Calculated properties

Task: estimate the rev-vdW-DF2 result for a C1 F1 La1 N2(110) slab (P2₁/m) (d_slab = 9.4 Å) (remark: doubtful: it includes the strain energy of another functional's geometry).
Answer: surface energy γ 0.71 J m⁻²

Q: What does Stillinger-Weber (force field) give for a Cd2 Se5 Zn3(100) slab (I-4m2) (d_slab = 8.2 Å)?
A: The surface energy γ is 0.86 J m⁻².

Q: What does optB88-vdW give for the (10-10) surface of Ca2Cu4SiGe (P-3m1) (7.1 Å film) (remark: doubtful: it includes the strain energy of another functional's geometry)?
A: The surface energy γ is 1.24 J m⁻².

Task: estimate the PBEsol result for an Ag2 Ga4 Sc3(110) slab (C2/m) (d_slab = 11.8 Å).
Answer: surface energy γ 1.36 J m⁻²

Q: What does r2SCAN give for a Cu1 Ga2 Pd3(110) slab (P4/mmm) (d_slab = 8.9 Å)?
A: The surface energy γ is 1.04 J m⁻².

Task: estimate the r2SCAN result for the (11-20) surface of Cd2HgZn2Se5 (R3m) (6.3 Å film).
Answer: surface energy γ 0.34 J m⁻²

Task: estimate the r²SCAN+SOC result for the (001) surface of PtCuZn3 (C2/c) (8.7 Å film) (remark: doubtful: it includes the strain energy of another functional's geometry).
Answer: surface energy γ 1.15 J m⁻²

Task: estimate the r2SCAN result for a lutetium pyrosilicate(010) slab (P2₁/c) (d_slab = 15.9 Å).
Answer: surface energy γ 1.22 J m⁻²